Task: estimate the DFT (PBEsol) result for cubic Na₃TeF (#221) (uniaxial strain ∥ [111]: +3.6%).
Answer: energy relative to the unstrained cell 4.034 meV/atom and uniaxial stress, positive in tension 1.741 GPa

Q: What does PET-OMat-S (machine-learned potential) give for monoclinic ordered LiGaSe₁.₅Te₀.₅ (#5) (biaxially strained by -1% in the (010) plane)?
A: The energy relative to the unstrained cell is 0.812 meV/atom and the mean in-plane stress, positive in tension is -0.525 GPa.

Task: estimate the r2SCAN+D4+SOC result for Mg2CuAlSe4 (I-42m) (+3% biaxial strain in the (100) plane, other dimensions held).
Answer: energy relative to the unstrained cell 16.20 meV/atom and mean in-plane stress, positive in tension 3.438 GPa

Q: What does DFT (PBEsol) give for orthorhombic Sc₂SSe₂ (#71) (biaxially strained by -1.5% in the (001) plane)?
A: The energy relative to the unstrained cell is 5.492 meV/atom and the mean in-plane stress, positive in tension is -2.579 GPa.

Q: What does r2SCAN meta-GGA give for monoclinic ZnSeF (#5) (biaxially strained by +0.8% in the (001) plane)?
A: The energy relative to the unstrained cell is 0.488 meV/atom and the mean in-plane stress, positive in tension is 0.461 GPa.

Task: estimate the r2SCAN meta-GGA result for tetragonal PbBa₄O₅ (#79) (+3% biaxial strain parallel to (001), zero out-of-plane strain).
Answer: energy relative to the unstrained cell 17.57 meV/atom and mean in-plane stress, positive in tension 4.204 GPa

Q: What does GAM give for orthorhombic BaS₂ (#71) (biaxially strained by +1.2% in the (010) plane)?
A: The energy relative to the unstrained cell is 1.351 meV/atom and the mean in-plane stress, positive in tension is 0.603 GPa.

Q: What does r2SCAN meta-GGA give for rhombohedral ordered Ge₀.₃₇₅Si₀.₆₂₅ (#160) (uniaxial strain ∥ [0001]: -1.6%)?
A: The energy relative to the unstrained cell is 3.068 meV/atom and the uniaxial stress, positive in tension is -2.926 GPa.